DFT results

According to r2SCAN+rVV10, EuIBr [#62] (at 600 K) has a median free path ℓ of the phonons that carry heat of 3.8 nm, a median group speed of heat-conducting phonon modes of 1.6 km/s and a median relaxation time of heat-carrying phonons of 2.1 ps.
According to r2SCAN meta-GGA, Cu$_3$VTe$_3$Se [#160] has a gravimetric heat capacity at constant volume (298 K) of 0.268 J/g·K.